First-principles data

With DFT-PBEsol, we obtain for tetragonal ScAlN2 (I41/amd, #141) (-0.75% biaxial strain in the (001) plane) a volume of 9.8 Å3/atom.

With DFT-HSE06, we obtain for cubic WO3 (Pm-3m, #221) (+6.75% shear strain between [001] and [110]) an average distance from each atom to its closest neighbor of 1.892 Å, a min. O–1NN distance of 1.892 Å and a longest center-to-vertex distance in the O coordination polyhedron of 1.892 Å.

Calculations on cubic NbCo2Cu (Fm-3m, #225) (-0.75% biaxial strain in the (001) plane) with PET-OMAD-S (machine-learned potential) yield a strain energy per atom of -0.169 meV atom⁻¹ and an average in-plane stress (σ_xx + σ_yy)/2 (tensile > 0) of 0.365 GPa.

Calculations on hexagonal Ca2Cu2SbAs (P-6m2, #187) with DFT-PBEsol (remark: without LO-TO splitting) yield a highest phonon wavenumber at q = 0 (without LO–TO splitting) of 243 cm⁻¹.

Calculations on orthorhombic NbCu (Cmcm, #63) with MACE-MPA-0 (machine-learned potential) yield a volume of 15.2 Å3/atom.

With DFT-r2SCAN, we obtain for tetragonal Y2CuSn (P4/mmm, #123) (on the lattice of Y2AgSn) a resistivity–mean free path product in the basal plane of 14.26 10⁻¹⁶ Ω m² and a ρλ figure of merit for c-axis transport of 16.89 10⁻¹⁶ Ω m².

Calculations on cubic KSrP (F-43m, #216) with DFT-HSE06 yield a CBM effective mass of 0.24 m_0.

Calculations on tetragonal Pt4S3O (I-42m, #121) with DFT-PBEsol yield a bulk elastic modulus of 156 GPa.

Calculations on LiTlCl2 (Cmcm) (-3% biaxial strain in the (010) plane) with DFT (LDA) yield a calculated VBM–CBM gap of 2.88 eV.

Calculations on CaAg2Ge2 (I4/mmm) (+2% uniaxial strain along [110], other dimensions held) with PET-MAD-S 1.6 (machine-learned potential) yield a strain energy per atom of 2.364 meV atom⁻¹ and a uniaxial normal stress (compression negative) of 1.804 GPa.

With PBEsol+DMFT, we obtain for V2Sn (I4/mmm) (-1% biaxial strain in the (100) plane) a maximum PM-phase persistent d-shell moment of 0.252 μ_B, a largest instantaneous d-electron local moment of 1.923 μ_B and a quasi-particle mass in units of the bare band mass of 1.354.

Calculations on tetragonal Sb4AlNAs4 (I-4, #82) (on the lattice of Sb4GaNAs4) with DFT-r2SCAN yield a lowest optical phonon frequency at Γ (imaginary shown as negative) of 59.08 cm⁻¹.

Calculations on rhombohedral InGa4As2P3 (R3m, #160) with DD-r2SCANH yield a calculated VBM–CBM gap of 1.64 eV.

Calculations on Tl2SnTe (I-42d) with DFT-PBEsol yield a calculated VBM–CBM gap of 0.00 eV.

Calculations on trigonal RbAg3Te2 (P-3m1, #164) (+1.6% biaxial strain in the (0001) plane, other dimensions held) with DFT-r2SCAN yield a lowest optical phonon frequency at Γ (imaginary shown as negative) of 37.92 cm⁻¹, a one-third of the trace of the high-frequency dielectric tensor of 4.905, a mean long-wavelength refractive index of 2.215 and an optical anisotropy Δn (n_e − n_o) of -0.145.

Calculations on orthorhombic Al3BP4 (Amm2, #38) with DFT-HSE06 yield a calculated minimum direct band gap of 1.817 eV.

Calculations on tetragonal Er2SbO2 (I4/mmm, #139) with DFT-HSE06 yield an electronic DOS in a window of about ±0.2 eV centered on the Fermi energy of 0.107 states/eV per atom, a spin polarization near the Fermi level of 0.00 % and a maximum local spin moment of 2.966 μ_B.

With r2SCAN+D4, we obtain for tetragonal CdBiO2I (I4mm, #107) a volume of 20.5 Å3/atom.

With DFT-PBEsol, we obtain for rhombohedral CdPb3S3Se (R3m, #160) a CBM effective mass of 0.58 m_0.

With DFT-PBEsol, we obtain for MgHg2SSe2 (Cmc21) a formation enthalpy of -0.56 eV per atom.

Calculations on PtAg (P-3m1) (on the lattice of AuAg) with DFT-PBEsol yield a resistivity ρ at 300 K of 12.6 uOhm cm.

With DFT-HSE06, we obtain for CsSnF2Br (Cm) (-0.75% uniaxial strain along [010]) a calculated minimum direct band gap of 3.797 eV.

Calculations on trigonal B2Al4P5As (P3m1, #156) with SevenNet-0 (machine-learned potential) yield a volume of 18.0 Å3/atom.

Calculations on rhombohedral LaIrH6 (R-3m, #166) (+2.4% biaxial strain in the (11-20) plane) with MACE-MPA-0 (machine-learned potential) yield a volume of 9.9 Å3/atom.

Calculations on GaAl5P5As (Cm) (at 3 GPa) with DFT-PBEsol yield a low-frequency dielectric constant of 10.8.

With SevenNet-l3i5+D3(BJ) (machine-learned potential), we obtain for rhombohedral K3RbBeAs2 (R3m, #160) a lowest optical phonon frequency at Γ (imaginary shown as negative) of 44.16 cm⁻¹.

With DFT-PBEsol, we obtain for cubic Ba2ScBiO6 (Fm-3m, #225) a calculated minimum direct band gap of 1.964 eV.

With DFT-PBEsol, we obtain for tetragonal NaLiSrSiO4 (I-4, #82) a CBM effective mass of 0.44 m_0.

With DFT-HSE06, we obtain for cubic GeSi7 (P-43m, #215) (-1.2% uniaxial strain along [111]) a calculated VBM–CBM gap of 0.87 eV.

With DFT-r2SCAN, we obtain for rhombohedral Hf3ON (R3m, #160) an electronic DOS in a window of about ±0.2 eV centered on the Fermi energy of 0.350 states/eV per atom, a directionally averaged bare plasma frequency of 4.877 eV, an ab-plane unscreened plasma frequency of 3.973 eV, a Drude plasma frequency for light polarized along c of 6.309 eV, a (ρλ)_avg over directions of 13.35 10⁻¹⁶ Ω m² and a resistivity–mean free path product in the basal plane of 19.08 10⁻¹⁶ Ω m².

Calculations on cubic ErMnCo4 (F-43m, #216) with DFT-r2SCAN yield a formation enthalpy of -0.24 eV per atom.

Calculations on BaSrSe2O6 (R-3) (+1.5% uniaxial strain along [1-100]) with r2SCANh yield a calculated VBM–CBM gap of 5.48 eV.